Simulation summary

Crystal  System  Method  Remark  0/-2 CTL referenced to the VBM of amorphous InGa3Zn2O8 [eV]
oxygen interstitial near the heterointerface of an amorphous HfO2 film on amorphous InGa3Zn2O8  0.0 Å into the amorphous HfO2 from interface 2, bonded to 2 O at charge +2, bonded to 2 Hf + 1 In + 1 Zn at charge -2  HISS  one site in one model; includes a wider rearrangement of the stack; the defect moves or rebonds away from this site; not converged with the cell's size; the same calculation in HSE06 missed its lab check  2.30